Calculated properties

| formula | system | method | remark | quadrupole coupling C_Q of ¹¹⁵In [MHz] | field-gradient asymmetry η |
|---|---|---|---|---|---|
| low-density non-crystalline InGaZnO4 (mass density 4.75 g/cm³) | In atom (neighbours O at 2.02, 2.12 and 2.14 Å; H at 1.75 Å; nearest metal Zn at 2.97 Å; 1.75 Å from the defect) at an O vacancy holding one H (charge +1; as H on metal; the missing O was bonded to 2 In and 1 Zn; nearest metals In at 2.1 Å, Zn at 2.5 Å, In at 2.6 Å, Zn at 2.9 Å and Zn at 3.7 Å) | HSE06 on r2SCAN geometries | such values missed their lab check, which had only other elements; a learned potential made the glass | -423 | 0.36 |
| amorphous In2O3 | In atom (bonded to 5 O at 2.06 to 2.17 Å), defect-free, quenched sample 1 | DFT (r2SCAN) | such values missed their lab check, which had only other elements; a learned potential made the glass; the sign means little, as η is near 1 | 122 | 0.97 |